Calculated properties

| crystal | space group | functional | mean density of states in a window of roughly ±0.4 eV centred on E_F [states/eV per atom] |
|---|---|---|---|
| TaSe2 | P-6m2 | HSE06+D3(BJ) | 0.545 |